{"compound": "wurtzite AlN", "space_group": "P63mc", "system": "Be on Al's site next to Si on Al's site, charge +1, spin 1/2, about Cs symmetry, nucleus: Al with 4 N at 1.87 to 1.89 Å, 1.89 Å from the atom with the most spin", "method": "HSE06 hybrid DFT", "remark": "the isotropic part lacks core polarization", "principal ²⁷Al hyperfine coupling of smallest magnitude [MHz]": -25.1, "intermediate-magnitude principal component of A(²⁷Al) [MHz]": -28.2, "largest-magnitude principal component of A(²⁷Al) [MHz]": -29.1}